DFT results

* gaseous GeH2(AsH3)⁻, doublet, rearranged, anion of: (arsine)dihydridogermanium: ωB97X-D3(BJ) shortest d(Ge–H) 1.599 Å, Ge–As separation 3.642 Å